Computed values

rVV10 predicts that CsCl-type strontium telluride in Pm-3m (remark: without LO-TO splitting) has a top zone-centre optical mode of 74 1/cm.
HSE06 hybrid DFT predicts that Hf5 Pd3 in P4/mmm (remark: without LO-TO splitting) has a top zone-centre optical mode of 165 1/cm.